Calculated properties

r²SCAN+rVV10 gives the reaction O-H* + (O)2Hf(NEtMe)2* → (O)3Hf(NEtMe)* + HNEtMe (later ligand exchange; following O-H* + Hf(NEtMe)4 → O-Hf(NEtMe)3* + HNEtMe and then O-H* + O-Hf(NEtMe)3* → (O)2Hf(NEtMe)2* + HNEtMe; the grafted Hf is bonded to three O of the surface) on hydroxylated monoclinic HfO2(-111) with 2.3 terminal and 2.3 bridging OH/nm² (in-plane supercell area 1.31 nm²) a d(H–N) at the TS (bond formed) of 1.31 Å, a TS bond length of the O–H bond that is cleaved of 1.23 Å, a TS bond length of the Hf–N bond that is cleaved of 2.20 Å and a lower bound on ν‡ (imaginary mode, absolute value) of 1202 1/cm.
HSE06 ΔSCF on r²SCAN+rVV10 geometries predicts that a surface Zr atom (bonded to 6 O, and to O of the adsorbate; 1.5 Å below the adsorbate-free surface's top heavy atom; one of 2 alike) beside reacted hexafluoroacetylacetone (enol) (split into C5HF6O2 (on Zr) and H (on O)) on surface-hydroxylated m-ZrO2(-111) (4.5 OH_br/nm²) (surface coverage 0.75 nm⁻²) (remark: its lab check passed, but had no case like this; its calibration, in a metal, may not carry over; other products may be lower; less sure for a transition metal in a compound) has a BE(Zr 3d5/2) relative to E_vac of the surface prior to adsorption (single-line experimental calibration) of 186.23 eV.
ωB97M-V//ωB97X-D3(BJ) gives the gas-phase oxidative addition Ru(CO)3 + HCl → RuHCl(CO)3 (remark: this method missed its lab check on transition metals' reaction enthalpies) a heat of reaction ΔH at 298 K of -214.7 kJ/mol, a reaction Gibbs energy Δ_rG at 100 °C and 1 bar of -159.4 kJ/mol, a reaction Gibbs energy Δ_rG at 200 °C and 1 bar of -144.2 kJ/mol, a reaction Gibbs energy Δ_rG at 300 °C and 1 bar of -129.0 kJ/mol and a reaction Gibbs energy Δ_rG at 400 °C and 1 bar of -113.8 kJ/mol.
PBEsol (partly with r²SCAN force constants) + T-matrix and Boltzmann transport gives Al on C's site in 3C-SiC (space group F-43m) (charge +3, 2 unpaired electrons, Al relaxed off the site, like an interstitial beside a vacancy, no free-carrier scattering) (remark: the same calculation in r2SCAN missed its lab check on dopants that give free carriers; the defect's scattering is probably a little low; leaves out scattering by the defect's spin or reorientation; may not be converged in the phonon mesh; rough, as it's largely extrapolated to long waves; from a small supercell, whose images affect the defect strongly) a 300 K lattice thermal conductivity at a defect density of 1E21 cm-3 of 53.1 W m-1 K-1.
r²SCAN+rVV10 gives AlHMe2 adsorbed on Ru(0001), with a quarter layer of O in hcp hollows (2×2) (undissociated, 0.99 molecules/nm²) (remark: partly dissociated, with a bond stretched by over 18%; at best metastable, as a reacted form is lower in r2SCAN+rVV10) a slab deformation energy of 0.25 eV, a distortion energy of the adsorbate, E_dist,ads of 1.35 eV, an interaction energy of the strained adsorbate and surface in the distortion/interaction analysis of -4.44 eV and an E_c^nl contribution to E_ads of -0.42 eV.
RPBE + harmonic transition-state theory on rescaled r²SCAN geometries and vibrations gives diffusion of interstitial Cl in cubic platinum (space group Fm-3m) (HCl/H2 atmosphere at 1 bar per gas, treated as a dilute solid solution with no compound precipitation) (remark: not checked against measurements; run without spin, though r2SCAN would give the crystal moments; the small cell strains the interstitial, raising its energy; the small cell strains the saddle, raising its energy) a log₁₀[Φ/(atoms m⁻¹ s⁻¹)] at 100 °C of -79.0, a log₁₀[Φ/(atoms m⁻¹ s⁻¹)] at 400 °C of -36.1 and a log₁₀[Φ/(atoms m⁻¹ s⁻¹)] at 800 °C of -16.1.
HSE06 on r²SCAN+rVV10 geometries gives perovskite SrTiO3 with 1 In for Ti and 1 F for O in 8 formula units (lowest arrangement found, stress-free, space group P1) (remark: not checked against measurements) a calculated band gap of 3.62 eV.
ωB97M-V//r²SCAN+rVV10 predicts that the reaction Zn(C2H5)2(g) → ZnC2H5* + C2H5* (dissociative adsorption; ZnC2H5 goes to the P atom and C2H5 to the In atom) at the two atoms of one dimer (bare In and bare P) on clean InP(001)-2×4 with mixed dimers (2.77 nm² cell) (remark: not checked against measurements) has an adsorption energy prior to reaction, negative for binding of -0.70 eV and an E(product) − E(separated reactants) of -1.40 eV.